Computed values

At the DD-r2SCAN level, a Cr_Hf center in HfZrO4 (Pc, #7) (total magnetic moment 3 μB for q = -1 and 4 μB for q = -2) (remark: the host also self-traps holes; such values missed their lab check) shows a full width at half maximum of the emission band at 0 K for hole capture at charge -2 of 0.58 eV.

According to RPBE on rescaled r2SCAN geometries, a substrate-free layer, 0.67 nm thick, parallel to the (100) plane of NbP (I41md, #109) (4-atomic-layer slab, ordered F adsorption on the top side at a coverage of 2.6 × 10¹⁴ atoms/cm², conduction along [001] at 300 K) (remark: not checked against measurements) has a Sharvin conductance per width G_Sh/W at a Fermi-level offset of -0.2 eV of 1.16 G₀/nm, a Sharvin conductance per width G_Sh/W at a Fermi-level offset of -0.1 eV of 1.79 G₀/nm, a Sharvin conductance per width G_Sh/W at a Fermi-level offset of +0.1 eV of 2.00 G₀/nm and a Sharvin conductance per width G_Sh/W at a Fermi-level offset of +0.2 eV of 1.49 G₀/nm.

At the DD-r2SCAN level, the Ga_Sb–Ga_Sb center in GaSb (energetically preferred configuration in each charge state) (remark: the pair may not be bound; not checked against measurements) shows a ΔV_rel (q = -3, E_F = E_V) of -15.7 Å^3, a V_rel (q = -3, E_F = CBM) of -85.5 Å^3, a (dE_f/dε_∥)_min over orientations, (001) biaxial strain, tension positive, q = -3, E_F = E_VBM of 45 meV/%, an upper bound over defect orientations of the formation energy change per unit tensile biaxial strain in the (001) plane, charge -3, Fermi level at VBM of 95 meV/%, a strain derivative of the defect formation energy for uniaxial stress along [110] (tensile strain positive), charge state -3, E_F at the VBM, minimum over defect orientations of 13 meV/% and an upper limit over orientations of the formation energy vs. tensile strain slope, uniaxial stress along [110], charge -3, Fermi energy at the valence band edge of 80 meV/%.

According to harmonic transition-state theory on optB88-vdW//rev-vdW-DF2, the reaction Rh(EtCp)(cod)* → Rh(cyclo[CH2CH2CHCHCH2CHCHCH])(EtCp)* + H* on Rh(111) (cod: 1,5-cyclooctadiene) (remark: the same calculation in rev-vdW-DF2 missed its lab check on barriers; an adsorbate's ring lies on the surface, and has nearly left its metal) has a log10(k_rev/s⁻¹) at 300 °C, per site at unit coverages of -6.4.

At the DD-r2SCAN level, the F_O–Zr_Hf center in monoclinic HfO2 (energetically preferred configuration in each charge state) (remark: the supercell may bias an open shell's anisotropy; not checked against measurements) shows a formation energy sensitivity to equibiaxial tensile strain in the (001) plane for the defect with charge 0, ∂E_form/∂ε of -34 meV/% and a strain derivative of the defect formation energy under uniaxial tension along [100], charge state 0 of -39 meV/%.

According to r2SCAN+rVV10 with spin–orbit coupling, Mg adatom on free-standing monolayer 2H-MoSe2 (remark: such values missed their lab check) has a trap level E_t − E_v (+2/+1) of -0.70 eV, a trap depth E_c − E_t (+2/+1) of 2.16 eV, an absolute (+2/+1) transition level (vacuum level = 0) of -6.18 eV, a trap level E_t − E_v (+1/0) of 0.80 eV, a trap depth E_c − E_t (+1/0) of 0.66 eV and an absolute (+1/0) transition level (vacuum level = 0) of -4.68 eV.

At the RPBE//r2SCAN+rVV10 level, the reaction H2O(g) → OH* + H* (dissociative adsorption) at two neighbouring top atoms (bare C and bare C) on 4H-SiC (000-1) surface with the remaining sites H-covered (in-plane supercell area 0.98 nm²) (remark: r2SCAN+rVV10 missed its lab check on barriers; a lower path may exist; a spin crossing wasn't calculated; its electronic state is in doubt) shows a ΔE‡ (from the adsorbed state) of 0.74 eV, an E_TS − E(separated reactants) of 0.65 eV and a reverse activation energy of 3.00 eV.

According to ωB97X-D3(BJ), the gas-phase formation of TaBr3F2 and HBr from TaBr4F and HF by protonolysis has a ΔS_rxn at 298 K and 1 bar of 1.2 J/(mol K) and a reaction zero-point energy change ΔE_ZPE of -4.8 kJ/mol.

According to HSE06 on r2SCAN geometries, an O atom (of a hydroxyl; neighbours In at 2.18 Å (which has 6 O), In at 2.23 Å (5 O), In at 2.32 Å (5 O); H at 0.998 Å; 1.0 Å from the defect) at interstitial H (charge +1; as a hydroxyl; nearest metals In at 2.6 Å, Ga at 2.7 Å, In at 2.7 Å, In at 2.9 Å and In at 3.0 Å) in amorphous In-Ga-Zn oxide (In:Ga:Zn = 3:1:1) (remark: such values missed their lab check; a learned potential made the glass) has a C_Q(¹⁷O) of -4.83 MHz and a quadrupole asymmetry parameter η of 0.63.

According to LAK, W on Mo's site in a stack of amorphous Al2O3 between Mo(110) electrodes with 6.2 more O per nm² (in the electrode's outer plane at interface 1, at a site bonded to 6 Mo + 3 O, 8.9×10¹³ per cm²) (remark: one site in one model; not checked against measurements) has a formation energy at the electrode's Fermi level (against bcc W and bcc Mo) of 0.45 eV.

At the optB88-vdW on rev-vdW-DF2 geometries level, an ordered monolayer of the carboxylic acid C7H6O2 (R-COOH → RCOO* + ½ H2, R = phenyl) on clean silver (111) surface (4.63 molecules/nm², 2 per cell) (remark: not checked against measurements) shows a monolayer formation energy per molecule from the uncoated substrate and the vapor (negative values favorable) of -0.92 eV.

According to r2SCAN+rVV10, polar orthorhombic (Pca21) HfO2 with La on 6.25% of the cation sites and compensating vacancies on 1.56% of the O sites ((111) film at +3% biaxial strain, one quasi-random Hf30La2O63 cell, single domain, axis 1 the long one and 3 along the polarization as counted from fluorite) (remark: not checked against measurements) has a stiffness tensor element c11 of 167 GPa, a stiffness tensor element c22 of 323 GPa, a stiffness tensor element c33 of 334 GPa, a stiffness tensor element c23 of 85 GPa, a stiffness tensor element c13 of 26 GPa and a stiffness tensor element c12 of 40 GPa.

At the LDA on r2SCAN+rVV10 geometries level, a shorted capacitor of polar (Pca21) Hf0.5Zr0.5O2 (001) between Ir(001) electrodes (8 cation planes thick, ordered alloy, fcc Ir strained to fit the film, abrupt single-domain model, polarization counted from cubic fluorite) (remark: the same calculation in r2SCAN+rVV10 missed its lab check; the electrode is strained by up to 7.4%; an electrode reconstructed; includes any change in the interface's bonding) shows a change in the interfacial barrier E_C − E_F on ferroelectric switching (P away from minus toward the electrode) of -0.78 eV.

According to r2SCAN + defect scattering theory, an added Si atom in CoSi2 (Fm-3m) (having taken the site of one Co, which it pushed off) (remark: not checked against measurements; less reliable, as a host atom has left its site) has a Δρ_0/c in the dilute limit of 15.1 μΩ cm per at.%.

According to rev-vdW-DF2, scission of surface-bound CHC(C)O into surface-bound CCO and CH on Ir(100) (remark: not checked against measurements) has a surface reaction energy ΔE, each adsorbate in its own cell of -1.02 eV.

According to HSE, a W_i center in rhombohedral BaTiO3 (R3m, #160) (remark: a lower state may be missing; spin-orbit coupling matters here, and is left out; less sure for a partly filled d or f shell; the host's gap is unsure; the guest may have taken a host atom's site; a less sure level; this method missed its lab check) has a trap level E_t − E_v (+3/+2) of 3.22 eV and a trap depth E_c − E_t (+3/+2) of 0.94 eV.

According to r2SCAN-D4//ωB97X-D3(BJ), the exit-channel complex of the gas-phase SiHF3 + AlH3 → SiH2F2 + AlH2F ligand exchange (singlet state) (remark: not checked against measurements) has an enthalpy at 298 K with respect to the infinitely separated reactants of -82.4 kJ/mol.

At the B2GP-PLYP-D3(BJ)//ωB97X-D3(BJ) level, the gas-phase dissociative ionization e⁻ + CrCp(CO)(NO) → CrCp(CO)⁺ + NO + 2 e⁻ (remark: not checked against measurements) shows a thermochemical threshold at 0 K of 8.31 eV.

At the G0W0@ωB97X-D3(BJ)//ωB97X-D3(BJ) level, gaseous Ir(C5Me5)(cod) (name: (1,5-cyclooctadiene)(pentamethylcyclopentadienyl)iridium) (remark: not checked against measurements) shows an electron binding energy of occupied level 25, numbered downward from the highest with degenerate levels taken together of 18.8 eV, an electron binding energy of occupied level 26, numbered downward from the highest with degenerate levels taken together of 20.1 eV, an electron binding energy of occupied level 27, numbered downward from the highest with degenerate levels taken together of 20.7 eV, an electron binding energy of occupied level 28, numbered downward from the highest with degenerate levels taken together of 21.4 eV, an electron binding energy of occupied level 29, numbered downward from the highest with degenerate levels taken together of 22.8 eV and an electron binding energy of occupied level 30, numbered downward from the highest with degenerate levels taken together of 23.2 eV.

According to HSE, the Mg_Ga–V_Ga center in monoclinic Ga2O3 (on a 4-coordinated Ga (⟨Ga–O⟩ = 1.84 Å) and a 6-coordinated Ga (⟨Ga–O⟩ = 2.00 Å), M = 1 μB (q = +1) and 2 μB (q = 0), metastable structure at q = +1, 0) (remark: the same atoms are lower as another defect; may be a broken-symmetry spin state; one charge is never the lowest (negative U); the pair isn't bound at some charges; the carrier's state changes on the way, so the curve is extrapolated; the carrier changes its orbital on the way; from an extrapolated curve; such barriers missed their lab check, and real ones can be far lower) has a classical electron-capture energy barrier from the crossing of the configuration-coordinate curves, initial charge +1 of 1.01 eV.

At the r2SCAN+rVV10 level, an F atom (in F3Si; bonded to Si; one of 3 alike) of reacted SiF4 (split into F3Si (on Ge) and F (on Si)) on pristine Si0.5Ge0.5(100) with buckled dimers in a p(2×2) arrangement (coverage = 0.82/nm2) (remark: one random arrangement of the alloy; other products may be lower) shows a length of the F–Si bond of 1.58 angstrom and a height z (z = 0 at the top heavy atom of the adsorbate-free surface) of 2.4 angstrom.

At the RPBE//r2SCAN+rVV10 level, the etch step (*N)2SiF2 + FNO(g) → (*N)SiF3 + *N(NO) (FNO breaking the Si-N back bond; once the site has reacted with 1 HF; the site also has a dative bond to *NH2) on F/NH-terminated β-Si3N4(0001) (6.0 F/nm², 6.0 NH/nm²) (A_cell = 1.50 nm²) (remark: r2SCAN+rVV10 missed its lab check on barriers; a lower path may exist) shows a barrier height ΔE‡ above the adsorbed pre-reaction complex of 1.21 eV, an energy of the transition state with respect to the infinitely separated reactants of 1.23 eV, a reverse activation energy of -0.07 eV and an overall E_a (max. rise from any state to a later state) of 1.30 eV.

At the r2SCAN on HSE06 geometries level, the Au_Si–Ga_Si center in Si (charge 0, spin 1, about C3v symmetry, nucleus: Si with 3 Si at 2.34 to 2.37 Å and 1 Ga at 2.39 Å, 4.01 Å from the atom with the most spin, mean of 3 alike) (remark: the ground state is unsure; the isotropic part lacks core polarization) shows a ²⁹Si Fermi contact term of -7.77 MHz and a ²⁹Si dipolar hyperfine coupling T (A∥ = a_iso + 2T) of -2.04 MHz.

At the transition-state theory on RPBE with r2SCAN+rVV10's prefactor level, a stepped Mo(110) surface with a single Zn adatom at a close-packed step (remark: the same calculation in r2SCAN+rVV10 missed its lab check on barriers) shows a hop frequency per pathway for crossing the descending step at 25 °C of 5.6e+06 s⁻¹, a hop frequency per pathway for crossing the descending step at 100 °C of 7.7e+07 s⁻¹, a hop frequency per pathway for crossing the descending step at 250 °C of 1.5e+09 s⁻¹ and a hop frequency per pathway for crossing the descending step at 400 °C of 8.2e+09 s⁻¹.